Simulation summary

SrClBr in P4/nmm, No. 129, neutral Cl vacancy defect (Vac_Cl), supercell of 24 atoms by DFT (PBEsol) -> net magnetic moment of the simulation cell (spin only) 1 Bohr magnetons, highest spin moment of any atom 0.035 Bohr magnetons
Ba2Ta5Nb3O12 in Fmmm by vdW-DF-C09 (remark: doubtful: it includes the strain energy of another functional's geometry) -> ΔHf -2.76 eV atom⁻¹
ordered Si₀.₅Ge₀.₂₅Sn₀.₂₅ in Pmm2, No. 25, neutral antisite Sn on the Si sublattice (Sn_Si) (site 2 of 4), pure-element reservoirs, 32-atom supercell by DFT (PBEsol) -> formation energy 0.14 eV
FeRh₂Pt in P4/mmm, No. 123 by r2SCAN+rVV10 -> N(E) within ~0.4 eV of EF 0.710 states/eV per atom, spin polarisation near the Fermi level 8.68 %, highest spin moment of any atom 3.437 Bohr magnetons
Y₂PdGa₇ in P4̄m2, No. 115, Cd on the Ga site (Cd_Ga) (site 2 of 5), substitution level 1/28 by DFT (r2SCAN) -> N(E) within ~0.4 eV of EF 0.274 states/eV per atom
GdCuO₂ in P6₃/mmc, No. 194, Sc on the Gd site (Sc_Gd), substitution level 1/8 by DFT (PBEsol) -> cell length a 3.543 Å, lattice constant c 11.25 Å, average distance from the dopant site to its 6 nearest neighbors 2.160 Å, relative change in volume per atom -2.586 %
lithium niobate-type magnesium titanate by optPBE-vdW -> median optical transition energy 6.162 eV
Sr₃Mn₂NiO₉ in P3̄m1, No. 164 by PET-OMat-S (machine-learned potential) -> ΘD (elastic) 493.4 K
Pd₂₀Ag₃Au in I4/mmm, No. 139 by EAM (force field) -> bulk modulus K 177 GPa
Pt₄Ni₅(110) slab in C2/m, No. 12, film thickness 10.0 Å by DFT (PBEsol) -> work function Φ 5.28 eV
Hf₁₂Zn₁₁CoN₄ in R3m, No. 160 by r2SCAN+SOC (remark: doubtful: the average over energy may be far from the value at the Fermi level itself, and can even change the other way) -> N(E) within ~0.4 eV of EF 0.535 states/eV per atom
Zr₂TaSe₆ in C2/m, No. 12 by HSE06+D3(BJ) (remark: doubtful: it includes the strain energy of another functional's geometry) -> ΔHf -1.27 eV atom⁻¹
MgPb₂S₂Se in I4/mmm, No. 139, neutral Mg vacancy defect (Vac_Mg), pure-element reservoirs, 30-atom supercell by optB86b-vdW (remark: doubtful: it includes the strain energy of another functional's geometry) -> formation energy 3.89 eV
CeRu₂P₂ in I4/mmm, No. 139, Se on the P site (Se_P), substitution level 1/10 by hybrid DFT (HSE06) -> N(E) within ~0.4 eV of EF 0.379 states/eV per atom
Zr₂TiS₆ in C2/m, No. 12, 2D sheet, 2L by HISS -> electron affinity (EA) 5.37 eV
RbNaPtAs2 in C2/c, neutral As interstitial, 30-atom cell, from the pure elements by DFT (PBEsol) -> formation energy 0.76 eV